Zn2BeO3 (No. 44) was studied in r2SCAN+rVV10, where its theoretical density equals 5.27 g/cc, its signed distance to the hull of all other phases (positive above) equals 59 meV atom⁻¹ and its cohesive energy of the solid equals 4.67 eV/atom.
RbAg3Cd2 (Cmcm) was studied in r2SCAN, where its theoretical density equals 6.77 g/cc, its signed distance to the hull of all other phases (positive above) equals 12 meV atom⁻¹, its cohesive energy of the solid equals 1.96 eV/atom and its DOS(EF) equals 0.19 per eV per atom.
Within r2SCAN+D4, Li2Te2O5 (lithium ditellurite) (No. 14) is found to have a theoretical density of 4.70 g/cc and a signed distance to the hull of all other phases (positive above) of -4 meV atom⁻¹.
Within r2SCAN+U, α-MnMoO4-type CrVO4 (C2/m) is found to have a theoretical density of 3.93 g/cc and a signed distance to the hull of all other phases (positive above) of 12 meV atom⁻¹.
Experimentally, Bi2Te2S (R-3m) has a density of 7.3 g/cm³ (tetradymite, natural mineral). tetradymite Bi2Te2S was studied in vdW-DF3-opt2, where its theoretical density equals 7.42 g/cc and its signed distance to the hull of all other phases (positive above) equals -13 meV atom⁻¹.
Within r2SCAN, Al2WO6 (No. 162) is found to have a theoretical density of 6.62 g/cc, a signed distance to the hull of all other phases (positive above) of 35 meV atom⁻¹ and a cohesive energy of the solid of 6.41 eV/atom.
Within r2SCAN+rVV10, CsNaS (No. 129) is found to have a theoretical density of 3.52 g/cc, a signed distance to the hull of all other phases (positive above) of -48 meV atom⁻¹ and a cohesive energy of the solid of 2.99 eV/atom.
Within r2SCAN, SrIr2Ga3 (No. 191) is found to have a theoretical density of 10.27 g/cc, a signed distance to the hull of all other phases (positive above) of 164 meV atom⁻¹, a cohesive energy of the solid of 4.57 eV/atom and a DOS(EF) of 0.44 per eV per atom.
AgGa2AsSe2 (Cc) was studied in r2SCAN+rVV10, where its theoretical density equals 5.55 g/cc, its signed distance to the hull of all other phases (positive above) equals 38 meV atom⁻¹ and its cohesive energy of the solid equals 3.39 eV/atom.
TlV3O8 (P21/m) was studied in r2SCAN, where its theoretical density equals 4.92 g/cc, its signed distance to the hull of all other phases (positive above) equals -9 meV atom⁻¹ and its cohesive energy of the solid equals 5.56 eV/atom.
Within r2SCAN+U, Ba16Sc7ZrMo8O48 (No. 139) is found to have a theoretical density of 6.21 g/cc and a signed distance to the hull of all other phases (positive above) of 1 meV atom⁻¹.
Within r2SCAN, Sr8Cu4Al28C (No. 25) (spin-unpolarized) is found to have a theoretical density of 3.30 g/cc, a cohesive energy of the solid of 3.56 eV/atom and a DOS(EF) of 0.30 per eV per atom.
Within r2SCAN, ordered V5Ge1.5Si1.5 (No. 42) is found to have a theoretical density of 6.35 g/cc, a signed distance to the hull of all other phases (positive above) of 0 meV atom⁻¹, a cohesive energy of the solid of 5.06 eV/atom and a DOS(EF) of 0.48 per eV per atom.
2H-vanadium disulfide (No. 194) was studied in r2SCAN+rVV10, where its theoretical density equals 3.59 g/cc, its signed distance to the hull of all other phases (positive above) equals 14 meV atom⁻¹ and its cohesive energy of the solid equals 4.75 eV/atom.
Within r2SCAN, MnFe6Ge6 (No. 191) is found to have a theoretical density of 7.76 g/cc, a signed distance to the hull of all other phases (positive above) of 37 meV atom⁻¹, a cohesive energy of the solid of 4.23 eV/atom and a DOS(EF) of 0.40 per eV per atom.
Within r2SCAN, Er2Cu11Ga6 (No. 166) is found to have a theoretical density of 8.97 g/cc, a signed distance to the hull of all other phases (positive above) of 25 meV atom⁻¹ and a DOS(EF) of 0.35 per eV per atom.